α-cristobalite SiO2(101) with 4.9 single silanols per nm², reaction O-SiH2(NHtBu)* + H2O → O-SiH2(OH)* + tBuNH2 (co-reactant's ligand exchange; following O-H* + SiH2(NHtBu)2 → O-SiH2(NHtBu)* + tBuNH2; the grafted Si is bonded to one O of the surface), 1.63 nm² cell
functional: r2SCAN+rVV10
d(Si-O) of the new bond, product: 1.65 angstrom
d(H-O) of the new bond, product: 0.98 angstrom